Calculated properties

a free-standing (100) film of 5 cation layers cut from non-polar orthorhombic (Pbcn) HfO2, indexed on a 4.9 × 5.7 × 5.2 Å cell, bare by r2SCAN+rVV10 (remark: not checked against measurements) -> surface energy (mean of both faces) 2.3 J/m², energy relative to the bulk monoclinic (P21/c) phase 990.4 meV per cation, energy of the crystal that it was cut from relative to the bulk monoclinic (P21/c) phase 120.4 meV per cation, magnitude of the difference between its faces' vacuum levels 0.00 eV
slab model of the monoclinic ZrO2 (111) surface (P21/c, free-standing, 8 cation layers), nothing adsorbed on either face by r2SCAN+rVV10 (remark: not checked against measurements) -> surface energy (mean of both faces) 1.6 J/m², energy relative to the bulk monoclinic (P21/c) phase 301.8 meV per cation, magnitude of the difference between its faces' vacuum levels 0.00 eV
slab model of the monoclinic Hf0.5Zr0.5O2 (010) surface (P21/c, free-standing, 6 cation layers), 2×1 slab model, Hf and Zr on alternating atomic planes, nothing adsorbed by r2SCAN on r2SCAN+rVV10 geometries (remark: not checked against measurements) -> surface energy (mean of both faces) 1.5 J/m², energy relative to the bulk monoclinic (P21/c) phase 404.6 meV per cation, magnitude of the difference between its faces' vacuum levels 0.02 eV